Calculated properties

We ran AM05+U on CdK2H2Br2 (P4/mmm) and found that its hole mass (harmonic mean over directions) is 0.471 m_e.
When a 2D form of thallous fluoride (TlF) is calculated with GLLB-SC (remark: doubtful), the hole mass (harmonic mean over directions) is 2.014 m_e.
When SiO2 (I4/mmm) (+1% biaxial strain in the (001) plane) is calculated with r2SCAN (remark: doubtful), the hole mass (harmonic mean over directions) is 1.610 m_e.
When w-boron nitride (P63mc) (-1.2% strain applied along the [1-100] axis) is calculated with GLLB-SC, the hole mass (harmonic mean over directions) is 0.496 m_e.
When ordered Ge0.5Si0.5O2 (P21) is calculated with PBEsol (remark: doubtful), the hole mass (harmonic mean over directions) is 3.413 m_e.
When GaBN2 (P3m1) is calculated with LDA, the hole mass (harmonic mean over directions) is 0.731 m_e.
We ran PBE+D3 on ordered MgS0.5Te0.5 (R3m) (remark: doubtful) and found that its hole mass (harmonic mean over directions) is 0.439 m_e.
When GaB4P5 (Cm) (+2.4% biaxial strain in the (001) plane, other dimensions held) is calculated with GFN1-xTB (tight binding), the hole mass (harmonic mean over directions) is 0.185 m_e, the energy relative to the unstrained cell is 14.84 meV/atom and the mean in-plane stress, positive in tension is 6.753 GPa.
When Sr2ZrTiO6 (Pmm2) (at 2 GPa) is calculated with PBEsol (remark: doubtful), the hole mass (harmonic mean over directions) is 1.398 m_e.
When a 2D form of Sr5SnO6 (strontium tin oxide) is calculated with PBE, the hole mass (harmonic mean over directions) is 2.485 m_e and the mean in-plane Young's modulus of the sheet is 28.69 N/m.
We ran GFN1-xTB (tight binding) on ordered Hf0.25Ti0.75O2 (Cm) (-1.2% biaxial strain parallel to (010)) (remark: doubtful) and found that its hole mass (harmonic mean over directions) is 3.037 m_e.
When Na2HgO2 (I4/mmm) (+1.6% biaxial strain in the (001) plane) is calculated with WC (remark: doubtful), the hole mass (harmonic mean over directions) is 1.858 m_e.
When ordered In0.4Ga0.6P (C2) is calculated with PBEsol, the hole mass (harmonic mean over directions) is 0.178 m_e.
We ran PBE on scandium aluminate (ScAlO3) (R3) (R3 site ordering, fraction of unlike pairs = 50%) (remark: doubtful) and found that its hole mass (harmonic mean over directions) is 1.443 m_e.
When Li3Te4SbO12 (P1) is calculated with PBE, the hole mass (harmonic mean over directions) is 2.230 m_e.
We ran revPBE on Pb2HfTiO6 (lead hafnium titanium oxide) (P4/mmm) (remark: doubtful) and found that its hole mass (harmonic mean over directions) is 1.721 m_e.